Computed values

Formula	Space group	Theory	Remark	Result
B1 Si1 Ti3	Cmcm	r2SCAN	-	average volume per atom 14 Å^3/atom
Cu3 V1	Pmmn	PBEsol+SOC	-	electronic density of states near the Fermi level (within about 0.2 eV) 0.550 states/eV per atom
Ga2 O1 S5 Si2	Cm	r²SCAN+D3(BJ)-ATM	-	average volume per atom 18 Å^3/atom
MnNi4Au	P-1	PBEsol	not the ground state	calculated energy band gap 0.0 eV